DFT results

## BaCuSi₂O₆ (No. 139)
r2SCAN results
closest Si–O contact distance: 1.61 Å
closest Cu–O contact distance: 1.93 Å
closest Ba–O contact distance: 2.92 Å

## SmMoO4F (P21/c)
r2SCAN results
closest Mo–O contact distance: 1.73 Å
closest Sm–F contact distance: 2.27 Å

## B2 NiAl
r2SCAN results
closest Ni–Al contact distance: 2.48 Å

## NaBa4CuO4(CO3)2 (I-42m)
r2SCAN results
closest C–O contact distance: 1.28 Å
closest Cu–O contact distance: 1.84 Å
closest Na–O contact distance: 2.28 Å
closest Ba–O contact distance: 2.73 Å

## Cd₃BeS₄ (No. 215)
r2SCAN results
closest Be–S contact distance: 2.16 Å
closest Cd–S contact distance: 2.54 Å

## Te₃Se₄ (No. 12)
r²SCAN+rVV10 results
closest Te–Se contact distance: 2.65 Å

## A15 Mo₃Ge
r2SCAN results
distance between nearest molybdenum atoms: 2.47 Å
closest Mo–Ge contact distance: 2.76 Å

## ordered Mg₀.₇₅Cd₀.₂₅S (No. 215)
r2SCAN results
closest Mg–S contact distance: 2.45 Å
closest Cd–S contact distance: 2.54 Å

## CuCN₂ (No. 63)
r²SCAN+rVV10 results
closest C–N contact distance: 1.23 Å
closest Cu–N contact distance: 2.00 Å

## Ag₆SeF₁₂ (No. 148)
r2SCAN results
closest Se–F contact distance: 1.94 Å
closest Ag–F contact distance: 2.19 Å

## Ba₂MgO₃ (No. 15)
r2SCAN results
closest Mg–O contact distance: 1.94 Å
closest Ba–O contact distance: 2.63 Å

## Nb3V(PO4)6 (P1)
r²SCAN+U results
closest P–O contact distance: 1.49 Å
closest Nb–O contact distance: 1.94 Å
closest V–O contact distance: 1.99 Å

## Cd5TeSe4 (P3m1)
r²SCAN+rVV10 results
closest Cd–Se contact distance: 2.64 Å
closest Cd–Te contact distance: 2.77 Å

## Tl₃HfF₇ (No. 160)
r2SCAN results
closest Hf–F contact distance: 2.04 Å
closest Tl–F contact distance: 2.70 Å

## NiAs-type NbS (P63/mmc)
r2SCAN results
closest Nb–S contact distance: 2.52 Å

## YZr₉O₂₀ (No. 1)
r2SCAN results
closest Zr–O contact distance: 2.03 Å
closest Y–O contact distance: 2.21 Å

## BaLu6Ge7O24 (P21/m)
r2SCAN results
closest Ge–O contact distance: 1.73 Å
closest Lu–O contact distance: 2.15 Å
closest Ba–O contact distance: 2.67 Å

## KZn₂(BO₃)Cl₂ (No. 155)
r2SCAN results
closest B–O contact distance: 1.37 Å
closest Zn–O contact distance: 1.95 Å
closest Zn–Cl contact distance: 2.25 Å
closest K–Cl contact distance: 3.19 Å

## Na2UF8 (I4/mmm)
r2SCAN results
closest U–F contact distance: 2.12 Å
closest Na–F contact distance: 2.39 Å

## Ti₄C₃ (No. 12)
r2SCAN results
closest Ti–C contact distance: 2.07 Å

## Nb₇B₆C₃ (No. 65)
r2SCAN results
distance between nearest boron atoms: 1.80 Å
closest Nb–C contact distance: 2.14 Å
closest Nb–B contact distance: 2.35 Å

## Sr2NiTeO6 (I4/m)
r²SCAN+U results
closest Te–O contact distance: 1.92 Å
closest Ni–O contact distance: 2.06 Å
closest Sr–O contact distance: 2.59 Å

## YbHg (No. 221)
r2SCAN results
closest Yb–Hg contact distance: 3.20 Å

## Ba₃AlS₄Cl (No. 62)
r²SCAN+rVV10 results
closest Al–S contact distance: 2.21 Å
closest Ba–S contact distance: 3.04 Å
closest Ba–Cl contact distance: 3.15 Å